Computed values

According to r2SCAN+D3(BJ), a molybdenum dopant on a mercury site in stannite Cu2GeHgS4 (1 in 4) has a substitution energy of 0.95 eV.

At the PBEsol level, Ag3Cu3Sc4 in #38 shows a longitudinal speed of sound in a polycrystal of 4.673 km/s, a transverse speed of sound in a polycrystal of 2.247 km/s and an elastic Debye temperature of 292.3 K.

At the r²SCAN level, a sheet of S4SnW in #8 (2 layers) shows a calculated band gap of 0.00 eV.

At the PBEsol level, Al4AsPSb2 in C2 (remark: doubtful) shows an electron effective mass of 0.31 electron masses.

According to r2SCAN+rVV10, Bi2GeS4 in #166 has a volume of 24.3 Å³ per atom.

At the r²SCAN level, a neutral fluorine interstitial defect in As2CdLa2O2Zn in #115 (32-atom cell, from the pure elements) (remark: doubtful: the cell, or its vacuum, may be too small for this result) shows a formation energy of -2.35 eV.

According to r2SCAN+D3(BJ)-ATM, a (1 0 1)-oriented La2O2Pd surface in #139 (11.3 Å film) has an ionization energy of 2.00 eV.

According to HSE12s, the (11-20) surface of KCaBiI6 in P312 (7.9 Å film) has an electron affinity of 3.93 eV.